Computed values

trigonal Ni3Ga2GeSi3 (0001) (space group P3m1), sites: 2 / the study of adsorption in the RPA (on RPBE's orbitals and structures) / RPA energy of H at the top site relative to its most stable non-top site: -0.09 eV / energy of on-top CO relative to the most favourable alternative site in the random-phase approximation: -0.19 eV